{"compound": "hydroxylated m-HfO2(-111) surface (OH coverage: 2.3 nm⁻² terminal, 2.3 nm⁻² bridging)", "system": "band of the symmetric Mo-F stretch of F bonded to Mo (one mode per cell) at the reacting site before the step O-MoF5* + H2O → O-MoF4(OH)* + HF (earlier: MoF6 binds at O-H and loses F as HF), 1.3 nm² surface cell", "method": "r²SCAN+rVV10", "remark": "such values missed their lab check in r2SCAN+rVV10; other bonds also changed, which the equation doesn't show", "harmonic wavenumber [cm-1]": 697, "harmonic wavenumber with D in place of H [cm-1]": 696}
{"compound": "4H-SiC", "space_group": "P63mc", "system": "B on C's site next to Mg on Si's site, on the quasi-cubic site of C and the quasi-cubic site of Si, net spin 0 μB at charge -1 and 1 μB at charge -2, in a metastable form at charge -1", "method": "HISS", "remark": "such barriers missed their lab check, and real ones can be far lower", "classical capture barrier from the configuration-coordinate curves (electron capture at charge -1) [eV]": 0.61, "Marcus capture barrier (electron capture at charge -1) [eV]": 0.63, "classical capture barrier from the configuration-coordinate curves (hole capture at charge -2) [eV]": 2.42, "Marcus capture barrier (hole capture at charge -2) [eV]": 1.30}